{"compound": "methylated amorphous SiO₂ with 2.8 × 10¹⁴ Si-CH₃/cm² and 1.4 × 10¹⁴ OH/cm² (SiOCH model)", "system": "reaction O-H* + HfCl4 → O-HfCl3* + HCl at a full inhibitor layer of bis(dimethylamino)dimethylsilane (bound by SiMe2(NMe2)2 + H* → SiC4H12N* + C2H7N; 0.7 per nm²), surface cell area 1.45 nm²", "method": "HSE06-D3(BJ)//r2SCAN+rVV10", "remark": "not checked against measurements; one patch of a glass that a learned potential made; the slab may have a lower form", "ΔE_TS (vs. separated reactants) [eV]": 0.11, "activation barrier from the adsorbed state [eV]": 0.79, "ΔE_TS = E_TS(with inhibitor) − E_TS(without inhibitor), best site on each surface [eV]": 0.50, "ΔE_rxn (separated reactants → adsorbed products) [eV]": -0.20, "overall reaction energy, separated reactants to separated products [eV]": 0.13}
{"compound": "bare copper(111)", "system": "reaction C4H9S* + H2O → BuSH + OH* at a full inhibitor layer of butanethiol (bound by BuSH → C4H9S* + ½ H2; 6.1 per nm²), surface cell area 1.48 nm²", "method": "RPBE//r2SCAN+rVV10", "remark": "r2SCAN+rVV10 missed its lab check on layers' densities and losses; a higher saddle may lie on the way", "ΔE_TS (vs. separated reactants) [eV]": 1.86, "largest E_a from a path minimum [eV]": 0.80}
{"compound": "bare TiN(100) slab", "system": "reaction [C4H10O3P]* + Mo(PhEt)2 → [C4H10O3P]Mo(PhEt)* + PhEt (Mo(PhEt)2 = bis(ethylbenzene)molybdenum) at a full inhibitor layer of butylphosphonic acid (bound by BuPO3H2 → PC4H10O3* + ½ H2; 5.6 per nm²), less one molecule per cell,, surface cell area 1.78 nm²", "method": "rev-vdW-DF2//r2SCAN+rVV10", "remark": "not checked against measurements; from a constrained structure, not a true saddle; its electronic state is in doubt", "ΔE_TS (vs. separated reactants) [eV]": 5.30, "activation barrier from the adsorbed state [eV]": 5.80}
{"compound": "bare molybdenum(110)", "system": "reaction Ru(EtCp)2 → C14H17Ru* + H* (by C-H scission; Ru(EtCp)2 = bis(ethylcyclopentadienyl)ruthenium) at a full inhibitor layer of acetylacetone (enol) (bound by Hacac → C5H7O2* + ½ H2; 3.3 per nm²), less one molecule per cell,, surface cell area 1.54 nm²", "method": "rev-vdW-DF2//r2SCAN+rVV10", "remark": "not checked against measurements; an unconfirmed saddle", "ΔE_TS (vs. separated reactants) [eV]": 1.00, "activation barrier from the adsorbed state [eV]": 1.73, "ΔE_TS = E_TS(with inhibitor) − E_TS(without inhibitor), best site on each surface [eV]": 3.70}
{"compound": "native-oxide model for ruthenium consisting of a disordered RuO₂ layer on Ru(0001) with 3.8 OH per square nanometre", "system": "reaction pyridine → C5H5N* (in which its C bonds to the surface's O), surface cell area 1.57 nm²", "method": "optB88-vdW//r2SCAN+rVV10", "remark": "r2SCAN+rVV10 missed its lab check on barriers; a higher saddle may lie on the way; its electronic state is in doubt; one patch of a glass that a learned potential made", "ΔE_TS (vs. separated reactants) [eV]": 0.44}
{"compound": "amorphous HfO2 with 6.7 OH per nm²", "system": "reaction MoCl5 → MoCl4* + Cl* at a full inhibitor layer of acetylacetone (enol) (bound by Hacac + OH* → C5H7O2* + H2O; 3.3 per nm²), less one molecule per cell,, 1.19 nm² cell", "method": "optB88-vdW//r2SCAN+rVV10", "remark": "not checked against measurements; one patch of a glass that a learned potential made; the top may be a constrained point on the way into the layer", "ΔE_TS (vs. separated reactants) [eV]": -0.32, "ΔE_TS = E_TS(with inhibitor) − E_TS(without inhibitor), best site on each surface [eV]": 2.04}
{"compound": "α-AlF₃ (112̄0)", "system": "ligand transfer F* + TiCl4 → Cl* + TiFCl3, which hands Cl to a top Al atom (originally bonded to 5 F), 1.39 nm² supercell", "method": "ωB97M-V//r2SCAN+rVV10", "remark": "r2SCAN+rVV10 missed its lab check on barriers; a higher saddle may lie on the way; a lower path may exist", "apparent activation barrier relative to the separated reactants [eV]": -1.16, "E_TS − E_products(ads) [eV]": 0.48, "max_(i<j) (E_j − E_i) along the reaction path, including desorption [eV]": 1.64}
{"compound": "a-Si₃N₄ surface bearing 4.3 NH₂ groups and 4.3 NH groups per nm²", "system": "reaction [C2H3O2]* + Hf(NEtMe)4 → NEtMe* + [C2H3O2]Hf(NEtMe)3 (Hf(NEtMe)4 = tetrakis(ethylmethylamido)hafnium) at a full inhibitor layer of acetic acid (bound by AcOH + NH2* → C2H3O2* + NH3; 4.3 per nm²), less one molecule per cell,, surface cell area 1.16 nm²", "method": "optB88-vdW//r2SCAN+rVV10", "remark": "not checked against measurements; from a constrained structure, not a true saddle; its edge-sharing tetrahedra may be unusually reactive; one patch of a glass that a learned potential made; the slab has a lower form", "ΔE_TS (vs. separated reactants) [eV]": 0.64}
{"compound": "bare tungsten(110)", "system": "reaction Hf(NEtMe)4 → C12H31HfN4* + H* (by C-H scission; Hf(NEtMe)4 = tetrakis(ethylmethylamido)hafnium) at a full inhibitor layer of (dimethylamino)trimethylsilane (bound by SiMe3(NMe2) → SiC5H14N* + ½ H2; 2.0 per nm²), less one molecule per cell,, surface cell area 1.48 nm²", "method": "rev-vdW-DF2//r2SCAN+rVV10", "remark": "not checked against measurements", "ΔE_TS (vs. separated reactants) [eV]": -1.21, "activation barrier from the adsorbed state [eV]": 0.44, "ΔE_TS = E_TS(with inhibitor) − E_TS(without inhibitor), best site on each surface [eV]": 1.61, "ΔE_rxn (separated reactants → adsorbed products) [eV]": -2.74}
{"compound": "bare cobalt(0001)", "system": "reaction [C6H5N]H* + HfCl4 → [C6H5N]HfCl3* + HCl at a full inhibitor layer of aniline (bound by aniline → C6H6N* + ½ H2; 2.0 per nm²), surface cell area 1.47 nm²", "method": "r2SCAN+rVV10", "remark": "not checked against measurements; from a constrained structure, not a true saddle; the true top may be higher", "ΔE_TS (vs. separated reactants) [eV]": -0.33, "activation barrier from the adsorbed state [eV]": 1.79}
{"compound": "bare ruthenium(0001)", "system": "reaction SiH2(NEt2)2 → SiH(NEt2)2* + H* (SiH2(NEt2)2 = bis(diethylamino)silane) at a full inhibitor layer of (dimethylamino)trimethylsilane (bound by SiMe3(NMe2) → SiC5H14N* + ½ H2; 1.9 per nm²), less one molecule per cell,, surface cell area 1.57 nm²", "method": "rev-vdW-DF2//r2SCAN+rVV10", "remark": "not checked against measurements; the inhibitors move aside, over an unknown barrier", "ΔE_TS (vs. separated reactants) [eV]": -3.29, "activation barrier from the adsorbed state [eV]": 0.00, "ΔE_rxn (separated reactants → adsorbed products) [eV]": -3.40}
{"compound": "a-TiO₂ with a surface OH coverage of 4.1 per nm²", "system": "reaction O-H* + MoCl5 → O-MoCl4* + HCl at a full inhibitor layer of bis(dimethylamino)dimethylsilane (bound by SiMe2(NMe2)2 + H* → SiC4H12N* + C2H7N; 2.0 per nm²), surface cell area 1.46 nm²", "method": "rev-vdW-DF2//r2SCAN+rVV10", "remark": "not checked against measurements; one patch of a glass that a learned potential made", "ΔE_TS (vs. separated reactants) [eV]": -0.06, "ΔE_TS = E_TS(with inhibitor) − E_TS(without inhibitor), best site on each surface [eV]": 0.65, "ΔE_rxn (separated reactants → adsorbed products) [eV]": -0.68, "overall reaction energy, separated reactants to separated products [eV]": -0.39}
{"compound": "hydrogenated amorphous silicon, with 10% H (modelled as H12Si108)", "system": "reaction Si-Si + HF → Si-F + H-Si of one molecule with one Si-Si bond, at one 2.45 Å bond picked for a low transition state, with the attacked Si bonded to 4 Si, and the leaving Si to 4 Si at angles of 102°, 114° and 118° to the bond", "method": "rev-vdW-DF2 on r2SCAN+rVV10 geometries", "remark": "barely checked against measurements; a learned potential made the glass; other bonds change too; some cells of the glass have a lower form; probably about 0.2 eV too low, to judge by coupled cluster on molecules; the highest of 4 saddles; a higher saddle may lie on the way", "transition state energy E_TS (referenced to the free gas and pristine glass) [eV]": 0.51}
{"compound": "hydroxylated m-ZrO₂(1̄11) with 4.5 × 10¹⁴ bridging OH/cm²", "system": "reaction O-H* + Hf(NO3)4 → O-Hf(NO3)3* + HNO3, surface cell area 1.33 nm²", "method": "HSE06-D3(BJ)//r2SCAN+rVV10", "remark": "r2SCAN+rVV10 missed its lab check on barriers; a higher saddle may lie on the way; a lower path may exist; the saddle may be that of another motion", "ΔE_TS (vs. separated reactants) [eV]": -2.06}
{"compound": "amorphous SiBCN with 8 at.% H (Si₂₈B₂₄N₅₄C₈H₁₀ model)", "system": "reaction Si-N + H2 → Si-H + H-N of one molecule with one Si-N bond, attack on Si bonded to 3 N and 1 C, at one 1.86 Å bond chosen for a low-energy TS, the leaving N linking 3 Si with angles of 107° and 119° to that bond", "method": "r2SCAN+rVV10", "remark": "barely checked against measurements; the glass is a bond-switching model; this glass's gap and easiest reactions may be those of defects; probably about 0.2 eV too low, to judge by coupled cluster on molecules", "transition state energy E_TS (referenced to the free gas and pristine glass) [eV]": 0.97, "barrier to reaction from the molecule's energetically most favourable state beside the bond [eV]": 0.97}
{"compound": "SiOₓ glass (x = 1.75, simulated as Si₄₀O₇₀)", "system": "reaction Si-O + NH3 → Si-NH2 + H-O of one molecule with one Si-O bond, one site chosen for a low-lying TS, d(Si–O) = 1.63 Å, ∠Si–O–Si = 137°, 4 O on the attacked Si, 2 Si on the leaving O", "method": "PBE0-D3(BJ) on r2SCAN+rVV10 geometries", "remark": "barely checked against measurements; the glass is a bond-switching model; probably about 0.2 eV too low, to judge by coupled cluster on molecules", "transition state energy E_TS (referenced to the free gas and pristine glass) [eV]": 0.40, "barrier to reaction from the molecule's energetically most favourable state beside the bond [eV]": 1.00}